DFT results

HfNbMn2 (space group P4/mmm), (110) surface, 8.7 Å film by HSE06 -> density of states within about 0.2 eV of the Fermi level 0.518 states/eV per atom, spin polarisation near the Fermi level -20.52 %, largest spin moment on one atom 3.519 μB
CaMgAu4In2 (space group R-3m), (11-20) slab, 7.1 Å thick layer by HSE06 -> density of states within about 0.2 eV of the Fermi level 0.341 states/eV per atom
CaRhSi (space group P4/nmm) by PBEsol -> density of states within about 0.2 eV of the Fermi level 0.476 states/eV per atom
Ca2Au6Sb (space group P-3m1), (10-10) slab, 16.5 Å thick layer by r2SCAN -> density of states within about 0.2 eV of the Fermi level 0.331 states/eV per atom
CaRuGa2 (space group Pnma), (100) slab, 7.3 Å thick layer by PBEsol -> density of states within about 0.2 eV of the Fermi level 0.515 states/eV per atom
SnTe5 (space group P2/m) by r2SCAN+D3(BJ)-ATM -> density of states within about 0.2 eV of the Fermi level 0.390 states/eV per atom
V (space group Im-3m) by rev-vdW-DF2 -> density of states within about 0.2 eV of the Fermi level 1.823 states/eV per atom, mean Fermi velocity 3.916 10⁵ m/s
TiV2Mo (space group Fm-3m), (110) slab, 4.3 Å thick layer by LDA -> density of states within about 0.2 eV of the Fermi level 1.611 states/eV per atom
La2Cu2O5 (space group Pbam), (100) slab, 10.8 Å thick layer by HSE06 -> density of states within about 0.2 eV of the Fermi level 0.261 states/eV per atom
SnAu, (110) film, roughly 15 Å in thickness, outermost Sn sites occupied by Bi by HSE06 -> density of states within about 0.2 eV of the Fermi level 0.363 states/eV per atom
RuO2 (space group C2/m), (100) slab, 13.8 Å thick layer by HSE06 -> density of states within about 0.2 eV of the Fermi level 0.262 states/eV per atom
Pd2AuAg2In2 (space group C2/m), (100) slab, 4.6 Å thick layer by optPBE-vdW (remark: doubtful) -> density of states within about 0.2 eV of the Fermi level 0.421 states/eV per atom
CaTl3 (space group Pm-3m) by HISS -> density of states within about 0.2 eV of the Fermi level 0.463 states/eV per atom, mean Fermi velocity 10.59 10⁵ m/s
Mg3RhCu2 (space group P4/mmm), (110) slab, 8.9 Å thick layer by PBEsol (remark: doubtful) -> density of states within about 0.2 eV of the Fermi level 0.640 states/eV per atom
IrPd8 (space group I4/mmm), (001) slab, 3.9 Å thick layer by PBEsol -> density of states within about 0.2 eV of the Fermi level 1.765 states/eV per atom
Mg2Hf2Pt3 (space group R-3m), (10-11) slab, 7.8 Å thick layer by r2SCAN+D3(BJ)-ATM -> density of states within about 0.2 eV of the Fermi level 0.432 states/eV per atom
LaRh2NiGa4 (space group R-3m), (10-10) surface, 6.0 Å film by BEEF-vdW -> density of states within about 0.2 eV of the Fermi level 0.748 states/eV per atom
ScAu, (110) film, roughly 14 Å in thickness, outermost Sc sites occupied by Ti by r2SCAN -> density of states within about 0.2 eV of the Fermi level 0.754 states/eV per atom, spin polarisation near the Fermi level 28.02 %, largest spin moment on one atom 1.488 μB
β-PtAl by r2SCAN -> density of states within about 0.2 eV of the Fermi level 0.320 states/eV per atom, mean Fermi velocity 9.709 10⁵ m/s
Rh5Sn (space group C2/m), (010) slab, 3.9 Å thick layer by PBEsol -> density of states within about 0.2 eV of the Fermi level 2.027 states/eV per atom
HfTiNbSn, (110) film, thickness: approx. 12 Å by rMS-RPBEl -> density of states within about 0.2 eV of the Fermi level 0.962 states/eV per atom
WAgCu (space group I4mm), (110) slab, 13.5 Å thick layer by HSE06 -> density of states within about 0.2 eV of the Fermi level 0.483 states/eV per atom
GeSiC2 (space group Ama2), (100) slab, 10.6 Å thick layer by r2SCAN+SOC -> density of states within about 0.2 eV of the Fermi level 0.232 states/eV per atom
TaNiAl2, (110) film, thickness ≈ 8 Å, indices referred to the ordered cell, Ge substituted for the outermost Al by TASK (remark: doubtful) -> density of states within about 0.2 eV of the Fermi level 0.338 states/eV per atom
Ag3Cu4 (space group R-3m), (11-20) slab, 6.8 Å thick layer by r2SCAN (remark: doubtful: the k-mesh, or the interpolation on it, may be too coarse) -> density of states within about 0.2 eV of the Fermi level 0.327 states/eV per atom
LaY2RhPd2Sn3 (space group Amm2), (010) slab, 19.4 Å thick layer by r2SCAN -> density of states within about 0.2 eV of the Fermi level 0.455 states/eV per atom
MgLaSn (space group I4/mmm), (001) surface, 8.2 Å film by PBEsol -> density of states within about 0.2 eV of the Fermi level 0.291 states/eV per atom
YCu2Si2 (space group I4/mmm) by OFR2 -> density of states within about 0.2 eV of the Fermi level 0.235 states/eV per atom
Zr2Co2Al (space group Immm), (100) slab, 4.0 Å thick layer by PBEsol (remark: doubtful) -> density of states within about 0.2 eV of the Fermi level 0.740 states/eV per atom
CaFeSn3 (space group I4mm), (100) slab, 7.1 Å thick layer by PBEsol (remark: doubtful) -> density of states within about 0.2 eV of the Fermi level 0.863 states/eV per atom, spin polarisation near the Fermi level -42.05 %
IrGe4 (space group Ccce), (001) slab, 5.7 Å thick layer by r2SCAN -> density of states within about 0.2 eV of the Fermi level 0.441 states/eV per atom
VS (space group Pnma), (110) surface, 8.3 Å film by r2SCAN -> density of states within about 0.2 eV of the Fermi level 0.721 states/eV per atom